Simulation summary

interface of In0.6875Al0.3125P0.875Sb0.125 with MgS0.25Se0.4375Te0.3125 grown on InP(110) by HSE06 with spin–orbit coupling -> hole barrier from the first layer into the second 0.867 eV, calculated first layer's gap 1.454 eV, calculated second layer's gap 2.831 eV
CuAlO2(01−12)/Pd(111) interface by r2SCAN+rVV10 -> spacing 2.09 Å
Y3Si5 on Si(110), with segregated C by r2SCAN meta-GGA -> interface energy 1.18 J/m²
cubic Y3Al5O12(110) deposited on rhombohedral CuAlO2(01-12) by r2SCAN+rVV10 with HSE06 band edges -> valence offset (film less substrate) -2.07 eV, conduction offset (film less substrate) 0.68 eV